First-principles data

ordered In0.5Al0.5P (P-4m2, tetragonal), Ag interstitial
functional: HSE06
remark: a lower state may be missing; less sure for a partly filled d or f shell; a charge may not be stable; this method missed its lab check
(1+/1-) thermodynamic transition level above the valence band edge: 2.17 eV
(1+/1-) thermodynamic transition level below the conduction band edge: 0.10 eV

α-quartz SiO2 (P3_221, trigonal), Si vacancy next to a P dopant on a Si site, in its lowest form at each charge
functional: DD-r2SCAN
remark: depends on the cell's size; not checked against measurements
(1+/0) thermodynamic transition level above the valence band edge: 4.33 eV
rate of change with pressure of E_T − E_V for the (+1/0) level: 34 meV/GPa
pressure derivative of the (+1/0) level depth below the conduction-band minimum: 95 meV/GPa

4H-SiC (P63mc), S on C's site next to interstitial N, on the hexagonal site of C, net spin 0 μB at charge +1 and 1 μB at charge 0, in a metastable form at charge 0
functional: HISS
remark: one charge is never the lowest (negative U); this method missed its lab check
(1+/0) thermodynamic transition level above the valence band edge: 3.36 eV
(1+/0) thermodynamic transition level below the conduction band edge: 0.32 eV

baddeleyite-type HfO2, Ni interstitial, net spin 0 μB at charge +2 and 1 μB at charge +1
functional: DD-r2SCAN
(2+/1+) thermodynamic transition level above the valence band edge: 3.09 eV
(2+/1+) thermodynamic transition level below the conduction band edge: 3.49 eV

C on Te's site beside a vacancy of Te across the layer in free-standing monolayer 2H-MoTe2
functional: r2SCAN+rVV10 with spin–orbit coupling
remark: such values missed their lab check
(1-/2-) thermodynamic transition level above the valence band edge: 1.55 eV
(1-/2-) thermodynamic transition level below the conduction band edge: -0.51 eV
vacuum-aligned ε(-1/-2): -3.40 eV

ordered Ga0.875Al0.125As (F-43m, cubic), Ta dopant on a Ga site, an ordered alloy, on the 4a site with 4 As neighbours at a mean 2.46 Å
functional: DD-RSH-CAM
remark: spin-orbit coupling matters here, and is left out; less sure for a partly filled d or f shell; a charge may not be stable
(2+/1+) thermodynamic transition level above the valence band edge: 0.21 eV
(2+/1+) thermodynamic transition level below the conduction band edge: 1.50 eV

ordered Hf0.5Zr0.5O2 (Pc, monoclinic), N interstitial, net spin 0 μB at charge +1 and 1 μB at charge 0
functional: HSE06
(1+/0) thermodynamic transition level above the valence band edge: 2.26 eV
(1+/0) thermodynamic transition level below the conduction band edge: 3.36 eV

Mg3CdTe4 (P-43m), interstitial Ru, an ordered alloy
functional: DD-RSH-CAM
remark: a lower state may be missing; spin-orbit coupling matters here, and is left out; less sure for a partly filled d or f shell; a charge may not be stable; this method missed its lab check
(3+/2+) thermodynamic transition level above the valence band edge: 0.11 eV
(3+/2+) thermodynamic transition level below the conduction band edge: 3.25 eV
(2+/1+) thermodynamic transition level above the valence band edge: 0.17 eV
(2+/1+) thermodynamic transition level below the conduction band edge: 3.18 eV
(0/1-) thermodynamic transition level above the valence band edge: 3.31 eV
(0/1-) thermodynamic transition level below the conduction band edge: 0.04 eV

luzonite-type Ga0.75Al0.25As, W dopant on an Al site, an ordered alloy
functional: G₀W₀@r2SCAN + r2SCAN relaxation energies
remark: spin-orbit coupling matters here, and is left out; less sure for a partly filled d or f shell; not converged with the cell's size; not checked against measurements
(0/1-) thermodynamic transition level above the valence band edge: 1.50 eV

theta-Al2O3 (C2/m), vacancy of Al, on the Al site with 4 O neighbours at a mean 1.77 Å, net spin 3 μB at charge +2 and 2 μB at charge +1
functional: HSE06
remark: the same atoms are lower as another defect; the spin is unsure
(2+/1+) thermodynamic transition level above the valence band edge: 0.10 eV
(2+/1+) thermodynamic transition level below the conduction band edge: 6.48 eV

stibnite Sb2S3 (Pnma, orthorhombic), C interstitial
functional: DD-RSH-CAM
remark: a lower state may be missing; this method missed its lab check
(4+/2+) thermodynamic transition level above the valence band edge: 0.61 eV
(4+/2+) thermodynamic transition level below the conduction band edge: 1.20 eV
(2+/2-) thermodynamic transition level above the valence band edge: 0.97 eV
(2+/2-) thermodynamic transition level below the conduction band edge: 0.84 eV

InGaZnO4 (P2/m, monoclinic), Li dopant on a Zn site next to a F dopant on an O site, with its cations ordered, on the O site with 3 In + 1 Zn neighbours at a mean 2.12 Å, net spin 1 μB at charge +1 and 0 μB at charge 0, in a metastable form at charge +1
functional: DD-r2SCAN
(1+/0) thermodynamic transition level above the valence band edge: 0.83 eV
(1+/0) thermodynamic transition level below the conduction band edge: 3.25 eV